- structurally distorted (100)-oriented cubic TaN with a bare surface, surface N atom (bonded to 4 Ta, and to Al of the adsorbate; 0.2 Å above the adsorbate-free surface's top heavy atom) beside intact adsorbed AlMe2Cl, adsorption density 0.65 nm⁻²: r²SCAN on r²SCAN+rVV10 geometries (remark: the thin slab distorts; the surface is metastable, as it has a lower form) ground-state partial charge on N from Bader analysis -1.85 e, atoms-in-molecules (AIM) charge on N with the core vacancy present and its charge counted -1.53 e
- Pd₂Si (palladium silicide) in P6̄2m, no. 189, vacancy-mediated aluminum diffusion, substitutional on the Pd site, paired with V_Pd: PBEsol on r²SCAN geometries (remark: not checked against measurements) solute–vacancy binding energy (positive = attractive) 0.14 eV
- Sb-doped α-Ga₂O₃ (space group R-3c), 1.56% Sb on the Ga sublattice, 6.5×10²⁰ cm⁻³, periodically doped with neutral impurities, r2SCAN cell parameters from before doping, excluding SOC: LAK on r²SCAN geometries (remark: not checked against measurements; the conduction band edge is ill-defined) energy of the lowest split conduction-band-edge level in the doped crystal relative to the undoped edge -1.238 eV, spectral weight carried by the lowest level arising from the conduction-band-edge splitting 20 %, doping-induced shift of the second-lowest level of the split conduction band edge 0.222 eV, spectral weight (split conduction band edge, 2nd-lowest level) 79 %
- monoclinic HfO2 in P21/c, In on Hf's site next to N on O's site, charge +1, spin 1/2, on the O site with 3 Hf at a mean 2.08 Å, about C1 symmetry, nucleus: Hf with 6 O at 2.05 to 2.24 Å and 1 N at 2.25 Å, 2.25 Å from the atom with the most spin: HSE06 N↑ − N↓ in the atom's Voronoi cell -0.005 electrons, p-orbital spin population in the atom's PAW sphere -0.001 electrons, d-projected spin magnetization within the atom's PAW sphere -0.006 electrons
- Si in Fd-3m, ordered alloy with Te on 1 of 16 Si sites, neutral Si15Te cell of symmetry R3m, in tension along [111], other stresses relaxed: r²SCAN (remark: the cell distorts with no load, and only one orientation of that was followed; a metastable form, as the cell has a lower one with no load) length of the most stretched Si–Si bond at 12.5% tensile strain 2.663 Å, length of the most stretched Si–Si bond at 15% tensile strain 2.774 Å, length of the most stretched Si–Si bond at 16.2% tensile strain 2.851 Å, length of the most stretched Si–Si bond at 16.9% tensile strain 2.899 Å, length of the most stretched Si–Si bond at 17.2% tensile strain 2.935 Å, length of the most stretched Si–Si bond at 17.5% tensile strain 2.968 Å
- Ir adatom on Ir(100): RPBE//rev-vdW-DF2 (remark: the same calculation in rev-vdW-DF2 missed its lab check) E_f vs. bulk Ir 0.70 eV
- amorphous Ga-Zn oxide (Ga:Zn = 2:1), Ga atom (bonded to 4 O; 3.15 Å from the defect) at an O vacancy holding one H (charge +1; as H on metal; the missing O was bonded to 2 Ga and 1 Zn; nearest metals Ga at 1.6 Å, Zn at 2.4 Å, Ga at 2.4 Å, Ga at 3.1 Å and Ga at 3.1 Å): LAK on r²SCAN geometries (remark: such values missed their lab check; a learned potential made the glass) ⁷¹Ga C_Q 15.9 MHz
- HF-mediated Si–N bond scission in the SiCN model cluster SiF₃-N(CH₃)₂ in water, explicit solvation by 3 further H2O, 1 mol dm⁻³ etchant, by an associative mechanism: DLPNO-CCSD(T)/CBS//B3LYP-D4 plus ωB97M-V/SMD solvation (remark: this method missed its lab check; the change with temperature is unreliable; rough, as its top isn't a saddle; ωB97M-V's Si-N barriers are far below those from measured etch rates) common logarithm of the transition-state theory (TST) rate per bond per second in 1 molar etchant at 80 °C 3.3
- InGaZnO₄ (space group R3m) with 4% Ti substitution on the In sublattice (4.9×10²⁰ cm⁻³), host crystal with unmixed Ga and Zn layers at its undoped r2SCAN lattice constants, regularly spaced neutral dopants, without spin-orbit effects: LAK on r²SCAN geometries (remark: not checked against measurements) EF − EC (rigid-band approximation, undoped host at the same electron concentration) 0.762 eV, rigid-band DOS at EF of the host at the same n-type carrier concentration 1.2e+21 per eV per cm³
- amorphous Al3O3N, reaction Al-O + H2 → Al-H + H-O of one molecule with one Al-O bond, at one 1.78 Å bond picked for a low product, with the attacked Al bonded to 4 O and 1 N, and the leaving O to 3 Al at angles of 131° and 134° to the bond: PBE0-D3(BJ) on r²SCAN+rVV10 geometries (remark: barely checked against measurements; a learned potential made the glass; other bonds change too; probably about 0.2 eV too low, to judge by coupled cluster on molecules; the search is unsure in glasses with a metal; the attacked bond doesn't fully break) E(TS) − E(free molecule) − E(empty glass) 1.44 eV, barrier height from the molecule's lowest-energy configuration adjacent to the bond 0.84 eV
- IrSi (iridium monosilicide) in Pnma, no. 62, fluorine interstitial migration, in its stable configuration F displaces Si and occupies its site, at the highest-energy transition state for 3D diffusion, F coordinated by 2 Si and 3 Ir: r²SCAN (remark: rough, from a coarse k-mesh) defect relaxation volume 12.4 Å3
- polar orthorhombic (Pca21) ZrO2 with Ga on 6.25% of the cation sites and compensating vacancies on 1.56% of the O sites, clamped to the polar phase's (111) plane at -1% biaxial strain, in its own lowest orientation, one quasi-random Zr30Ga2O63 cell: r²SCAN (remark: not checked against measurements; the polar phase is strongly distorted; the best-oriented polar phase is strongly distorted) total energy difference with respect to the Pca2_1 ferroelectric film 0.0 meV per formula unit